Calculated properties

amorphous Si86Sr14 oxynitride with 71% N was studied in DFT-r2SCAN (remark: a learned potential made the glass), where its total dielectric constant (electronic + ionic) equals 9.188.
Within DFT-r2SCAN, a-Ge0.09Se0.81S0.1 (remark: a learned potential made the glass) is found to have a total dielectric constant (electronic + ionic) of 8.054.
Within DFT-r2SCAN, amorphous Si44H24C20N12 at 2.240 g/cm³ (remark: a learned potential made the glass) is found to have a total dielectric constant (electronic + ionic) of 8.803.
Within DFT-r2SCAN, amorphous Al2O3 (remark: a learned potential made the glass) is found to have a total (electronic + ionic) dielectric constant of 7.95 and an ε∞ of 2.79.
Within DFT-r2SCAN, a-Zn0.46In0.39Hf0.15O1.345 (remark: a learned potential made the glass) is found to have a total dielectric constant (electronic + ionic) of 16.367.
Within DFT-r2SCAN, amorphous Hf65Si30Zr5 oxide (remark: a learned potential made the glass) is found to have a total dielectric constant (electronic + ionic) of 13.697.
Within DFT-r2SCAN, amorphous In36Zn36Ge28 oxide (remark: a learned potential made the glass) is found to have a total dielectric constant (electronic + ionic) of 13.027.
Within DFT-r2SCAN, a-Ge0.4Te0.21Se0.18S0.21 (remark: a learned potential made the glass) is found to have a total dielectric constant (electronic + ionic) of 16.220.
Within DFT-r2SCAN, a-Ge0.31Te0.5S0.19 (remark: a learned potential made the glass) is found to have a total dielectric constant (electronic + ionic) of 19.717.
amorphous As39Ge24Se37 was studied in DFT-r2SCAN (remark: a learned potential made the glass), where its total dielectric constant (electronic + ionic) equals 12.878.
a-La0.9Hf0.1O1.55 was studied in DFT-r2SCAN (remark: a learned potential made the glass), where its total dielectric constant (electronic + ionic) equals 26.989.
Within DFT-r2SCAN, a-Hf0.67Al0.18La0.15O1.835 (remark: a learned potential made the glass) is found to have a total dielectric constant (electronic + ionic) of 17.637.